Ba$_4$Nb$_2$O$_9$ (space group P321), ion: Cu, by: interstitial, directions: 1 by HSE06 (on a learned potential's structures, which DFT didn't relax again where its forces were small, with any size correction from that potential's own relaxations, and in HSE06's lattice) → HSE06 diffusion barrier for interstitial copper along the most favourable path 1.466 eV